DLPNO-CCSD(T)/CBS//B3LYP-D4 plus ωB97M-V/SMD solvation predicts that hydrolysis of the Si–N bond in the SiCN cluster model SiF3-NHCH3 by H2O in aqueous solution (3 further explicit waters, in pure water, associative path) (remark: this method missed its lab check; in ωB97M-V/SMD it lies below a neighboring minimum, so is no barrier from that side) has a Gibbs energy of activation Δ‡G for TS1 measured from the isolated reactants (formation of the Si-O bond, 25 °C) of 26.2 kJ mol⁻¹ and a Gibbs energy ΔG of transition state 3 (involving 2 hydrogen transfers) at 25 °C referenced to the reactants at infinite separation of 28.0 kJ mol⁻¹.
ωB97M-V/C-PCM//B3LYP-D4 gives the aqueous cleavage of the Si-Si bond of SiH(OSiH3)(SiH3)-SiH3 (a cluster model of silicon's native oxide) by F⁻ with NH4⁺ (3 further explicit waters, etchant at 1 mol/L, its parts already together, associative path) (remark: this method missed its lab check; no saddle was found, so a constrained structure stands in for it) a Gibbs energy of activation Δ‡G for TS1 measured from the isolated reactants (formation of the Si-F bond, 25 °C) of 47.0 kJ mol⁻¹ and a Gibbs free energy of TS2 (Si–Si bond cleavage) relative to the separated reactants at 25 °C of 77.0 kJ mol⁻¹.
ωB97M-V/C-PCM//B3LYP-D4 gives H3PO4-induced splitting of Si(OH)F2-OSiH3 (SiO2 model cluster) at its Si–O bond under aqueous conditions (1 further explicit water, etchant at 1 mol/L, associative path) (remark: this method missed its lab check; in ωB97M-V/SMD it lies below a neighboring minimum, so is no barrier from that side) a Gibbs energy of activation Δ‡G for TS1 measured from the isolated reactants (formation of the Si-O bond, 25 °C) of 24.9 kJ mol⁻¹ and a Gibbs energy ΔG of transition state 2 (transfer of hydrogen) relative to the infinitely separated reactants at 25 °C of 53.7 kJ mol⁻¹.
ωB97M-V/C-PCM//B3LYP-D4 predicts that the SiF3-NHSiH3 + H2O reaction in aqueous solution (Si–N cleavage, silicon nitride cluster model) (4 further explicit waters, in pure water, associative path) (remark: this method missed its lab check; no saddle was found, so a constrained structure stands in for it) has a Gibbs energy of activation Δ‡G for TS1 measured from the isolated reactants (formation of the Si-O bond, 25 °C) of 31.0 kJ mol⁻¹ and a free energy of the Si–N bond-breaking transition state TS4 relative to the isolated reactants at 25 °C of 3.7 kJ mol⁻¹.
ωB97M-V/C-PCM//B3LYP-D4 predicts that H3PO4-assisted hydrolysis of the Si–Ge bond in the SiGe cluster model Si(GeH3)3-GeH3 in aqueous solution (3 further explicit waters, etchant at 1 mol/L, direct path with no adduct) (remark: this method missed its lab check; no saddle was found, so a constrained structure stands in for it) has a G(TS1) − G(separated reactants) at 25 °C (forming Si–O and breaking Si–Ge with H transfer) of 146.6 kJ mol⁻¹.
ωB97M-V/SMD//B3LYP-D4 predicts that the aqueous cleavage of the Si-O bond of Si(OH)3-OH by water (6 further explicit waters, in pure water, associative path) (remark: this method missed its lab check; in ωB97M-V/SMD it lies below a neighboring minimum, so is no barrier from that side) has a relative Gibbs energy of TS1 (Si-O bond forming and H transfer, 25 °C, separated reactants taken as zero) of 71.5 kJ mol⁻¹.
ωB97M-V/C-PCM//B3LYP-D4 gives the aqueous cleavage of the In-O bond of In(OH)2(H2O)-OSn(OH)3 (a cluster model of an oxide of In, Ga, Zn or Sn, such as IGZO or ITO) by HF with H3O⁺ (3 further explicit waters, etchant at 1 mol/L, its parts already together, a path on which the metal first binds the new group) (remark: this method missed its lab check; includes the metal's uptake of water; the metal may hold too few waters; forms with a further bridge, which can be much lower, were left out) a Gibbs energy of activation Δ‡G for TS1 measured from the isolated reactants (formation of the In-F bond, 25 °C) of -145.7 kJ mol⁻¹ and a ΔG(isolated reactants → transition state 2) for cleavage of the In–O bond at 25 °C of -157.7 kJ mol⁻¹.
r2SCAN-D4/SMD//B3LYP-D4 gives aqueous-phase Si–H hydrolysis of SiH2(OH)-H by H2O (3 further explicit waters, in pure water, associative path) (remark: this method missed its lab check; in ωB97M-V/SMD it lies below a neighboring minimum, so is no barrier from that side) a ΔG(separated reactants → TS1) for Si-O formation with 2 H transfers at 25 °C of 77.4 kJ mol⁻¹.
PBE0-D3(BJ)/SMD//B3LYP-D4 gives the wet-chemical oxidation of SiGe by aqueous H2O2 as modeled at the Si-Si bond of the Si(OH)3-Si(SiH3)2GeH3 cluster (3 further explicit waters, etchant at 1 mol/L, multistep oxidation) (remark: this method missed its lab check; in ωB97M-V/SMD it lies below a neighboring minimum, so is no barrier from that side) a relative Gibbs energy of TS1 (Si-O bond forming and H transfer, 25 °C, separated reactants taken as zero) of 68.4 kJ mol⁻¹.
ωB97M-V/SMD//B3LYP-D4 gives the attack of aqueous OH⁻, accompanied by N(CH3)4⁺, that breaks the Ge–Ge bond of the Ge cluster model Ge(GeH3)3-GeH3 (3 further explicit waters, etchant at 1 mol/L, its parts already together, direct path with no adduct) (remark: this method missed its lab check; no saddle was found, so a constrained structure stands in for it) a Gibbs free energy of the first transition state (Ge-O bond formation and Ge-Ge bond cleavage) relative to the separated reactants at 25 °C of 90.9 kJ mol⁻¹.
LC-ωPBE-D3(BJ)/SMD//B3LYP-D4 predicts that the aqueous-phase hydrolysis of the Si-O linkage by H3O⁺ in the SiF3-OSiH3 cluster representing SiO2 (no further explicit waters, etchant at 1 mol/L, associative path) (remark: this method missed its lab check; with so few waters the separated reactants lie too high, so the etchant seems too reactive) has a relative Gibbs energy of TS1 (Si-O bond forming and H transfer, 25 °C, separated reactants taken as zero) of 113.3 kJ mol⁻¹, a G(adduct intermediate) − G(separated reactants) at 25 °C of 69.3 kJ mol⁻¹, a Gibbs free energy ΔG at 25 °C of the second transition state, in which the Si–O bond breaks and H is transferred, referenced to infinitely separated reactants of 112.6 kJ mol⁻¹ and a ΔG(separated reactants → product complex) at 25 °C of 51.7 kJ mol⁻¹.
ωB97M-V/SMD//B3LYP-D4 predicts that the aqueous cleavage of the Ge-Ge bond of GeH2-Ge on an edge of a ten-atom cage cut from germanium and capped with H, as on a (100) face (a cluster model of germanium) by HF2⁻ (3 further explicit waters, etchant at 1 mol/L, direct path with no adduct) (remark: this method missed its lab check; no saddle was found, so a constrained structure stands in for it) has a ΔG_TS1 relative to infinitely separated reactants (Ge-F made, Ge-Ge broken, 2 H transferred), 25 °C of 139.0 kJ mol⁻¹.
PBE0-D3(BJ)/SMD//B3LYP-D4 gives the aqueous cleavage of the Si-H bond of Si(SiH3)3-H (a cluster model of silicon) by HF (6 further explicit waters, etchant at 1 mol/L, associative path) (remark: this method missed its lab check; in ωB97M-V/SMD it lies below a neighboring minimum, so is no barrier from that side) a ΔG(separated reactants → TS1) for Si-F formation with 2 H transfers at 25 °C of 74.1 kJ mol⁻¹.
r2SCAN-D4/SMD//B3LYP-D4 predicts that the aqueous cleavage of the Ge-O bond of Ge(GeH3)3-OGeH3 (a cluster model of germanium's native oxide) by F⁻ (3 further explicit waters, etchant at 1 mol/L, associative path) (remark: this method missed its lab check; no saddle was found, so a constrained structure stands in for it) has a Gibbs energy of activation Δ‡G for TS1 measured from the isolated reactants (formation of the Ge-F bond, 25 °C) of 67.9 kJ mol⁻¹ and a ΔG(isolated reactants → transition state 2) for cleavage of the Ge–O bond at 25 °C of 77.3 kJ mol⁻¹.
LC-ωPBE-D3(BJ)/SMD//B3LYP-D4 predicts that Si–Si bond cleavage in the SiGe cluster model SiF3-Si(SiH3)2GeH3 by HF2⁻ in aqueous solution (3 further explicit waters, etchant at 1 mol/L, associative path) (remark: this method missed its lab check; no saddle was found, so a constrained structure stands in for it) has a Gibbs energy of activation Δ‡G for TS1 measured from the isolated reactants (formation of the Si-F bond, 25 °C) of 29.6 kJ mol⁻¹.
LC-ωPBE-D3(BJ)/SMD//B3LYP-D4 predicts that the attack of aqueous F⁻, accompanied by NH4⁺, that breaks the Si–Si bond of the Si cluster model SiH2F-SiH3 (3 further explicit waters, etchant at 1 mol/L, its parts already together, associative path) (remark: this method missed its lab check; no saddle was found, so a constrained structure stands in for it) has a Gibbs energy of activation Δ‡G for TS1 measured from the isolated reactants (formation of the Si-F bond, 25 °C) of 27.1 kJ mol⁻¹.